monoclinic ordered W<sub>0.5</sub>Mo<sub>0.5</sub>S<sub>2</sub> in Pm / PBE+D3(BJ) / mean bond length between the S site and its 3 nearest neighbours 2.431 Å